cubic Al2Pt (Fm-3m, cubic), I at a vacancy trap on the Pt sublattice, I next to 8 Al by DFT-r2SCAN => d_min(I-Al) 2.96 angstrom, off-centre distance of iodine from the closest ideal platinum site (vacated) 0.00 angstrom